DFT results

GaAl4PAs4 (010) [No. 8], 8.0 Å film by HISS -> calculated energy gap 2.18 eV
Sn2SSe3 [No. 31], 2D sheet, 1 layer by PBEsol+D3 (remark: doubtful) -> VBM depth below vacuum 6.06 eV
MoO2Cl2 (molybdenum dioxydichloride), N-on-O substitution (NO) (site 2 of 2) in a sheet, 25% N by DFT-PBEsol -> calculated widest DOS gap near the Fermi level E_F 1.645 eV, calculated ε(lowest unoccupied) − ε(highest occupied) 0.000 eV
Ti4InGeN2 [No. 187], S-on-N substitution (SN), 1 in 8 by DFT-PBEsol -> N(E) within ~0.4 eV of E_F 0.591 states/eV per atom
Zr3TiPt4Pd8 [I4/mmm] by r2SCAN+SOC -> volume 15.8 Å³/atom
Li3H3N2 [Pm] by MGGAC -> calculated widest DOS gap near the Fermi level E_F 2.911 eV, calculated ε(lowest unoccupied) − ε(highest occupied) 2.911 eV
LiNbWO6 [P-421m], (100) surface, 7.0 Å film by DFT-HSE06 -> electron affinity (EA) 4.59 eV
Sn2GeSi (010) [No. 11], 8.6 Å film, hydrogen-capped by DFT-HSE06 -> electron affinity (EA) 3.24 eV
SrPtIn, (001) film, about 14 Å thick (on the ordered crystal's own axes) by DFT-PBEsol -> lattice constant a 6.976 angstrom, lattice parameter b 6.976 angstrom, mean nearest-neighbour distance 2.759 angstrom, thickness between the outermost atoms 12.73 angstrom
TiMnSb (100) [No. 129], 10.2 Å film by BLYP (remark: doubtful) -> N(E) within ~0.2 eV of E_F 0.669 states/eV per atom, electron spin polarization in an energy window around E_F -17.01 %, largest atomic spin magnetic moment 1.695 Bohr magnetons
NaSrRu2O6 [No. 26], neutral vacant Sr site (VSr), 40-atom cell by DFT-PBEsol -> largest atomic spin magnetic moment 0.603 Bohr magnetons
laurionite-type BaHOCl (010), 9.5 Å film by vdW-DF-cx -> VBM depth below vacuum 5.58 eV
MgNiN [P4/mmm], (110) surface, 13.2 Å film by DFT-r2SCAN -> N(E) within ~0.2 eV of E_F 0.378 states/eV per atom, electron spin polarization in an energy window around E_F -23.61 %
SrHfPt (100) [No. 129], 7.0 Å film by DFT-HSE06 -> electron work function 2.99 eV
RbKMg2BiSb [No. 44] by DFT-PBEsol -> K_0 22 GPa
Ga2Mg5Bi [No. 139] by PET-MAD-S 1.6 (machine-learned potential) -> isotropic shear modulus μ (Hill approximation) 23.93 GPa, VRH Young's modulus 61.85 GPa, highest Γ-point phonon frequency of the simulation cell 283.8 cm^-1, excess enthalpy over a mechanical mixture of Pm-3m GaBi3 and Pm-3m GaMg3 -35.58 meV per atom, Poisson's ratio (Voigt–Reuss–Hill average) 0.292, isotropic aggregate V_P 4.237 km/s